Calculated properties

With PBEsol, we obtain for MgLu3O in Pm-3m (+3% biaxial strain in the (111) plane, other dimensions held) a DOS near EF (about ±0.2 eV) of 0.566 states/eV per atom, an elastic strain energy of 20.90 meV/atom and a half-trace of the in-plane stress tensor (compression negative) of 5.235 GPa.